In the lab, unstrained MgSiO3 (enstatite, Pbca) shows a band gap of 8.8 eV (300 K, normal-incidence specular reflectance). HSE06@PBE predicts that akimotoite (MgSiO$_3$) ([0001] axis strained uniaxially by +2%) has a calculated smallest direct gap of 7.932 eV.
hybrid DFT (HSE06) predicts that Ge2Sc2S5 [P-3m1] has a calculated smallest direct gap of 1.370 eV.
PBE0 gives Zn$_4$STe$_3$ [Pmm2, No. 25] a calculated smallest direct gap of 2.641 eV.
In experiments on LaLuO3 (perovskite, Pnma), the optical gap is 5.6 eV. LDA (VWN) predicts that LaLuO3 [R-3c] has a calculated smallest direct gap of 3.816 eV.
GW (G0W0@PBE) predicts that HfSnS4 [Pc] has a calculated smallest direct gap of 0.839 eV.
DFT (PBE) predicts that InGa$_3$Al$_2$N$_6$ [Cm, No. 8] (+2.25% [100]/[010] shear strain) has a calculated smallest direct gap of 1.594 eV.
HSE06@PBE predicts that HgZnSSe [R3m] (+2% uniaxial strain along [0001], other dimensions held) has a calculated smallest direct gap of 1.116 eV.
GW (G0W0@PBE) predicts that In$_3$P$_2$As [Imm2, No. 44] has a calculated smallest direct gap of 0.809 eV.